Simulation summary

At the HSE level, the Be-Mg pair (BeAl–MgAl) in AlN (charge -1, spin 1/2, about Cs symmetry, nucleus: N with 3 Al at 1.84 to 1.87 Å and 1 Mg at 2.01 Å, 3.38 Å from the atom with the most spin, mean of 2 alike) shows a ¹⁴N isotropic hyperfine coupling constant of 1.53 MHz, a dipolar hyperfine coupling T of ¹⁴N (A∥ = A_iso + 2T) of 1.51 MHz, an integrated spin magnetization in the atom's Voronoi volume of 0.026 electrons, a s-orbital spin population in the atom's PAW sphere of 0.001 electrons and an integrated p spin density inside the atomic PAW sphere of 0.019 electrons.
At the DD-PBE0 on HSE06 geometries level, Pt on Ga's site in wurtzite GaN (space group P63mc) (charge +1, spin 1, about Cs symmetry, nucleus: N with 3 Ga at 1.94 to 1.99 Å and 1 Pt at 2.03 Å, 2.03 Å from the atom with the most spin, mean of 2 alike) (remark: the ground state is unsure) shows a ¹⁴N isotropic hyperfine coupling constant of 9.81 MHz, a dipolar hyperfine coupling T of ¹⁴N (A∥ = A_iso + 2T) of 4.48 MHz, a quadrupolar coupling constant C_Q for nitrogen-14 of 2.06 MHz and an integrated spin magnetization in the atom's Voronoi volume of 0.244 electrons.
At the PBEsol on HSE06 geometries level, a Sc atom occupying a Si lattice site (ScSi) in sinoite (Si2N2O) (charge 0, spin 1/2, about C1 symmetry, nucleus: N with 2 Si at 1.75 Å and 1 Sc at 2.19 Å, with the most spin) shows a ¹⁴N isotropic hyperfine coupling constant of 12.1 MHz, a dipolar hyperfine coupling T of ¹⁴N (A∥ = A_iso + 2T) of 24.2 MHz, a quadrupolar coupling constant C_Q for nitrogen-14 of 2.76 MHz and an integrated spin magnetization in the atom's Voronoi volume of 0.531 electrons.
According to PBEsol on HSE06 geometries, Rh on Si's site in β-Si3N4 (space group P63/m) (charge 0, spin 1/2, about Cs symmetry, nucleus: N with 2 Si at 1.71 to 1.72 Å and 1 Rh at 1.84 Å, 1.84 Å from the atom with the most spin) has a ¹⁴N isotropic hyperfine coupling constant of 11.8 MHz, a dipolar hyperfine coupling T of ¹⁴N (A∥ = A_iso + 2T) of 5.24 MHz, a quadrupolar coupling constant C_Q for nitrogen-14 of 0.69 MHz and an integrated spin magnetization in the atom's Voronoi volume of 0.085 electrons.
At the HSE level, the Be-vacancy pair (BeB–VN) in h-BN (at the measured lattice, charge +1, spin 1/2, about Cs symmetry, nucleus: N with 3 B at 1.38 to 1.48 Å, 1.38 Å from the atom with the most spin, mean of 2 alike, the lower in isotropic coupling's size of 2 such) (remark: this charge is never the stable one) shows a ¹⁴N isotropic hyperfine coupling constant of 4.53 MHz, a dipolar hyperfine coupling T of ¹⁴N (A∥ = A_iso + 2T) of 1.65 MHz, a quadrupolar coupling constant C_Q for nitrogen-14 of 0.69 MHz, an EFG asymmetry parameter η of 0.39, an integrated spin magnetization in the atom's Voronoi volume of 0.015 electrons and a s-orbital spin population in the atom's PAW sphere of 0.002 electrons.